Calculated properties

r²SCAN ΔSCF on r²SCAN+rVV10 geometries run on pristine monoclinic HfO2(-111), C atom (in C5HF6O2; bonded to 3 F and C; C-F 1.32 to 1.38 Å, C-C 1.53 Å) of reacted hexafluoroacetylacetone (enol) (split into C5HF6O2 (on Hf) and H (on O)), adsorbate coverage of 0.76 per nm² (remark: its lab check passed, but had no case like this; other products may be lower; less sure, as electrons probably drifted into a level that the hole pulls down) finished: core-level C 1s binding energy (from the vacuum level of the adsorbate-free surface, calibrated to one measured line) = 298.15 eV
LAK on r²SCAN geometries run on amorphous 1:4:1 indium-gallium-zinc oxide, Ga atom (bonded to 5 O; 2.39 Å from the defect) at an O vacancy holding one H (charge -1; as H on metal; the missing O was bonded to 3 Ga; nearest metals Ga at 1.8 Å, Ga at 2.2 Å, Ga at 2.4 Å, Ga at 2.8 Å and Zn at 3.2 Å) (remark: such values missed their lab check; a learned potential made the glass; it may ionize in a larger cell; metals trap two of the electrons, and in HSE06 such forms are almost never as stable as charge +1) finished: quadrupole coupling C_Q of ⁷¹Ga = 19.8 MHz
rev-vdW-DF2 run on one Sn atom replacing one Si atom 0.5 Å under the Si-terminated (112) face of MoSi2 in its tetragonal form finished: height of Sn above the clean surface's top atoms = 0.05 Å, displacement of Sn from the lattice site = 0.52 Å, distance from Sn to the nearest Si = 2.82 Å, distance from Sn to the nearest Mo = 2.86 Å, Bader charge of Sn = 0.14 e, largest displacement of a host atom = 0.48 Å
HSE06 run on interstitial hydrogen close to the interface of m-ZrO2(001) with amorphous SiO2, z = 6.3 Å into a-SiO2 (z = 0 at interface 1), nearest bonded atoms 1 O at q = +1 and 1 Si at q = -1 (remark: one site in one model; a metastable level; this method missed its lab check) finished: transition level above valence band of monoclinic ZrO2 (+1/0) = 4.60 eV, transition level below conduction band of monoclinic ZrO2 (+1/0) = 0.61 eV, transition level above valence band of amorphous SiO2 (+1/0) = 5.15 eV, transition level below conduction band of amorphous SiO2 (+1/0) = 2.32 eV
PBEsol on HSE06 geometries run on 4H-SiC, B-on-Si substitution, 4H polytype, charge 0, spin 1/2, on the hexagonal site of Si, about Cs symmetry, nucleus: C with 4 Si at 1.89 Å, 2.96 Å from the atom with the most spin, mean of 2 alike finished: isotropic ¹³C hyperfine coupling a = 8.64 MHz, axial ¹³C hyperfine coupling b (A∥ = a + 2b) = 5.59 MHz, net spin on the atom (in its Voronoi cell) = 0.051 electrons
PBE0-D3(BJ)//ωB97X-D3(BJ) run on gas-phase dissociative ionization e⁻ + SiMe3(StBu) → SiMe3 + StBu⁺ (rearranged) + 2 e⁻ (remark: not checked against measurements) finished: thermochemical threshold energy at 0 K = 10.02 eV
r²SCAN+rVV10 run on 180° polarization domain wall on (11-20) in wurtzite-structure Al0.833Sc0.083Ga0.083N, armchair IDB, one randomly generated alloy supercell, N = 240 sites (remark: not checked against measurements) finished: wall energy = 283 mJ/m², mean barrier for the wall to move one step, held flat = 295 mJ/m²
HSE06 run on alpha-Al2O3 (space group R-3c), N–vacancy complex (N(O)–V(Al)), charge -3, spin 1/2, about C1 symmetry, nucleus: O with 4 Al at 1.84 to 1.99 Å, 2.62 Å from the atom with the most spin finished: principal ¹⁷O hyperfine value (smallest in size) = -9.37 MHz, principal ¹⁷O hyperfine value (middle in size) = -9.43 MHz, principal ¹⁷O hyperfine value (largest in size) = -29.5 MHz, core-polarization part of the isotropic ¹⁷O hyperfine coupling = 5.12 MHz
LAK on r²SCAN geometries run on a-InGaZnO4 (cooling rate 3 K/ps), Ga atom (bonded to 4 O; 2.88 Å from the defect) at an O vacancy (charge +2; the missing O was bonded to 2 In, 1 Ga and 1 Zn; nearest metals In at 2.4 Å, In at 2.5 Å, Zn at 2.5 Å, Ga at 2.9 Å and Ga at 3.4 Å) (remark: such values missed their lab check; a learned potential made the glass) finished: quadrupole coupling C_Q of ⁷¹Ga = 22.1 MHz
ωB97M-V/SMD//B3LYP-D4 with 12 explicit outer waters run on [MoO2F2(OH)2]³⁻ in aqueous solution, doublet state, octahedral geometry finished: total intrinsic atomic orbital charge on the outer waters = -0.90 e
ωB97X-D3(BJ) run on gaseous InH2Cl, name: chlorodihydridoindium finished: zero-point energy = 0.357 eV
ωB97M-V without VV10//ωB97X-D3(BJ) run on gaseous SiBr(OMe), name: bromo(methoxo)silicon (remark: not checked against measurements) finished: mean static electronic polarizability = 10.3 Å³
LAK on r²SCAN geometries run on amorphous 1:1:2 indium-gallium-zinc oxide, In atom (neighbours O at 2.13, 2.13, 2.16, 2.17 and 2.21 Å; nearest metal Zn at 2.95 Å; 6.56 Å from the defect) at an O vacancy holding one H (charge 0; as H on metal; the missing O was bonded to 1 In and 2 Zn; nearest metals Zn at 1.8 Å, Zn at 2.2 Å, Zn at 2.8 Å, In at 3.0 Å and Zn at 3.3 Å) (remark: not checked against measurements; a learned potential made the glass; it may ionize in a larger cell; the isotropic part lacks core polarization; this form is never the stable one in HSE06) finished: isotropic ¹¹⁵In hyperfine coupling = 111 MHz, principal ¹¹⁵In hyperfine value (smallest in size) = 110 MHz, principal ¹¹⁵In hyperfine value (middle in size) = 110 MHz, principal ¹¹⁵In hyperfine value (largest in size) = 112 MHz
r²SCAN+rVV10//rev-vdW-DF2 run on elementary step CH3CH(CH3)N* + * → CH3C(CH3)N* + H* on θ-CuAl2(001) with Al termination (remark: not checked against measurements) finished: reaction energy (each species adsorbed separately) = 0.99 eV
RPBE run on the Al vacancy on Al/Cu-terminated C2/m CuAl(20-1), top atoms shifted to the lowest form found in the cut's own cell, cell with β = 125° (remark: not checked against measurements; its lowest form is Cu vacancy plus Cu on Al's site; this form of the face wouldn't be stable in equilibrium) finished: effective formation energy (against the bulk, stoichiometric crystal at 300 °C) = 0.33 eV
r²SCAN on rescaled PBEsol geometries run on CoAl (space group Pm-3m), substrate-free layer, 1.2 nm thick, parallel to the (110) plane, slab of 6 atomic layers, ordered O adlayer (8.9 atoms/nm²) on the top surface (remark: this method missed its lab check on elements' work functions) finished: work function (mean of the top and bottom faces) = 5.40 eV
one-shot HSE06 on r²SCAN+rVV10 orbitals and geometries run on isolated slab with 6 metal-atom layers built from bulk P21/c HfO2 in the (-111) orientation, 2 substitutional La (surface-layer Hf site) and 1 V_O per 44 Å² supercell, clean slab (remark: not checked against measurements; the k-mesh can miss a band edge) finished: ionisation energy (face near the dopants) = 5.93 eV, ionisation energy (far face) = 7.60 eV, electron affinity (face near the dopants) = 1.02 eV, electron affinity (far face) = 2.69 eV, computed band gap (counting any surface states) = 4.91 eV
r²SCAN+rVV10 on rev-vdW-DF2 geometries run on bare Cu(111) surface, ordered monolayer of the amine C10H6F17N (R-NH2 → RNH2*, R = 1H,1H,2H,2H-perfluorodecyl), 3.04 molecules/nm², 1 per cell (remark: not checked against measurements) finished: reaction energy per molecule (from the uncoated surface and the gas, negative if favourable) = -1.74 eV, work function of the uncoated surface = 4.94 eV
r²SCAN+rVV10 run on a-SiO2 with an OH site density of 4.1 sites/nm², reaction O-H* + HfCpCl3 → O-Hf(C5H5)Cl2* + HCl (HfCpCl3 = trichloro(cyclopentadienyl)hafnium) at a full inhibitor layer of (dimethylamino)trimethylsilane (bound by SiMe3(NMe2) + H* → SiC3H9* + C2H7N; 2.8 per nm²), surface cell area 1.45 nm² (remark: one patch of a glass that a learned potential made; the slab has a lower form) finished: reacting H-Cl distance at the transition state = 1.46 Å, reacting Hf-O distance at the transition state = 2.11 Å, reacting O-H distance at the transition state = 1.28 Å, reacting Hf-Cl distance at the transition state = 3.07 Å
r2SCAN run on Cu2O (space group Pn-3m), Na hopping between interstitial positions, path: the lowest for long-range travel, charge +1 (remark: not checked against measurements) finished: migration barrier = 0.16 eV, migration volume (positive if pressure raises the barrier) = -1.1 Å³, slope of the migration barrier with tensile biaxial strain in the (001) plane (minimum over orientations) = -32 meV/%, slope of the migration barrier with tensile biaxial strain in the (001) plane (maximum over orientations) = 71 meV/%, slope of the migration barrier with tensile strain under uniaxial stress along [110] (minimum over orientations) = -31 meV/%, slope of the migration barrier with tensile strain under uniaxial stress along [110] (maximum over orientations) = 24 meV/%
transition-state theory on ωB97M-V//PBE0-D3(BJ) run on the gas-phase reaction Sn(NMe2)4 → SnH(NMe2)3 + MeN=CH2 (remark: not checked against measurements) finished: log10 of the high-pressure rate constant in s⁻¹ (200 °C) = -12.0, log10 of the high-pressure rate constant in s⁻¹ (300 °C) = -7.4, log10 of the high-pressure rate constant in s⁻¹ (400 °C) = -4.2
r²SCAN + Boltzmann transport with a constant mean free path run on ScPdGe (space group P-62m), r2SCAN structure (remark: not checked against measurements) finished: transverse orbital magnetoresistance Δρ/ρ (averaged over three axes, with field times mean free path at 100 T nm) = 1.9 %, transverse orbital magnetoresistance Δρ/ρ (averaged over three axes, with field times mean free path at 1000 T nm) = 46 %, longitudinal orbital magnetoresistance Δρ/ρ (averaged over three axes, with field times mean free path at 100 T nm) = 1.1 %, longitudinal orbital magnetoresistance Δρ/ρ (averaged over three axes, with field times mean free path at 1000 T nm) = 20 %
DD-RSH-CAM run on wurtzite CdS, H-on-S substitution (remark: this method missed its lab check) finished: highest stable charge = 1 e, lowest stable charge = -1 e
r²SCAN+rVV10 run on aluminum-doped HfO2 in the polar Pca2_1 phase, Al on 6.25% of cation sites with compensating V_O on 1.56% of O sites, Hf30Al2O63 SQS (one configuration), (111) film strained biaxially by -2%, collective polarization reversal with role reversal of polar and spacer layers (remark: the polar phase is strongly distorted) finished: mean travel of the anions relative to the cations = 0.404 Å, effective charge of an anion over its travel = -1.95 e